- Cs2RbGa9 (space group I-4m2): PET-OMat-S (machine-learned potential) elastic constant C44 21.54 GPa, highest zone-centre vibration of the computed cell 233.4 cm⁻¹, energy of mixing from RbGa3 and CsGa3 in the I-4m2 structure -2.409 meV/atom, Poisson's ratio (Hill average) 0.200, longitudinal speed of sound in a polycrystal 3.363 km/s, transverse speed of sound in a polycrystal 2.060 km/s